Computed values

structurally distorted (100)-oriented cubic TaN with a bare surface, surface Ta atom (bonded to 5 N and H; 0.7 Å below the adsorbate-free surface's top heavy atom) beside intact adsorbed Ta(NMe2)5, surface concentration Γ = 0.65 nm⁻² by PBEsol ΔSCF on r²SCAN+rVV10 geometries (remark: its lab check passed, but had no case like this; the thin slab distorts; the surface is metastable, as it has a lower form; partly dissociated, with a bond stretched by over 18%; the slab is probably too thin, so it may be 0.4 eV off) => Ta 4f7/2 binding energy shift relative to the substrate peak -0.15 eV